DFT results

sodium indium tin oxide (NaInSnO₄) (Pmc2₁, #26)
functional: r2SCAN+rVV10
bulk modulus B0: 129 GPa

La₃Ge₂Cl (C2/m, #12)
functional: DFT-HSE06
calculated bandgap: 0.0 eV

magnesium tungsten nitride (Mg₃WN₄) (Pmn2₁, #31)
functional: DFT-r2SCAN
lattice thermal conductivity κa at 300 K from r2SCAN BTE calculations: 38.73 W/mK
κ_lat,b (300 K, BTE, r2SCAN): 31.68 W/mK
c-axis κ_lat at 300 K from first-principles Boltzmann transport (r²SCAN): 41.81 W/mK
mean free path above which phonons carry half of the heat at 300 K (Boltzmann transport, r²SCAN): 207.2 nm
isotopically pure average lattice thermal conductivity at 300 K (r2SCAN, BTE): 38.80 W/mK
four-phonon scattering fraction for heat-carrying modes at 300 K from the Boltzmann transport equation with r2SCAN: 2.0 %

LiPd6In8 (Pm-3m)
functional: DFT-r2SCAN
calculated density: 9.42 g cm⁻³
energy relative to competing phases: 65 meV/atom
cohesive energy: 3.52 eV atom⁻¹
total density of states (TDOS) at EF: 0.34 per eV per atom

barium zinc germanide (Ba₂Zn₅Ge₃) (Ibam, #72)
functional: DFT-r2SCAN
bulk modulus B0: 58 GPa

YAu2Si2 (I4/mmm), wavelength: 633, thickness: 10
functional: DFT-PBEsol
CIELAB yellow-blue coordinate b*: -1
C*ab: 1
planar-surface αs: 43 %
light transmittance τv of a layer of thickness 10 nm under daylight illumination: 22 %
width of the photon-energy interval showing hyperbolic behaviour: 0.00 eV
polarization-dependent reflectance difference (633 nm): 2 points

strontium bismuth oxide (Sr₃Bi₂O) (Pbam, #55)
functional: DFT-r2SCAN
G: 21 GPa
Young's modulus E: 52 GPa

yttrium scandium selenide (YScSe₂) (R3m, #160)
functional: r2SCAN, from the optical spectrum
Drude plasma energy ħω_p: 1.76 eV